O vacancy near the interface of SiO2 on Si3N4 (model 2), 3.2 Å into the amorphous SiO2 from interface 1, at a site bonded to 2 Si by HSE06 hybrid DFT (remark: one site in one model; a metastable level; this method missed its lab check) => thermodynamic transition level ε(+2/+1) relative to the valence band maximum of amorphous Si$_3$N$_4$ 0.84 eV, (+2/+1) charge transition level below the CBM of amorphous Si$_3$N$_4$ 3.60 eV, thermodynamic transition level ε(+2/+1) relative to the valence band maximum of amorphous SiO$_2$ 3.55 eV, (+2/+1) charge transition level below the CBM of amorphous SiO$_2$ 3.92 eV
α-Al$_2$O$_3$ in R$\bar{3}$c, zinc–carbon complex (Zn$_{Al}$–C$_{Al}$), in its lowest form at each charge by DD-r2SCAN (remark: the supercell may bias an open shell's anisotropy; not checked against measurements) => lowest principal value of the defect elastic dipole, q = -1, Fermi energy at the valence-band maximum (expansion positive) 5.8 eV, P$_2$ (principal elastic dipole components ordered P$_1$ ≤ P$_2$ ≤ P$_3$, positive = expansive), q = -1, E$_F$ = E$_{VBM}$ 8.1 eV, maximum eigenvalue of the elastic dipole tensor P$_{ij}$ for q = -1 and E$_F$ = E$_{VBM}$ (positive = expansive) 10.7 eV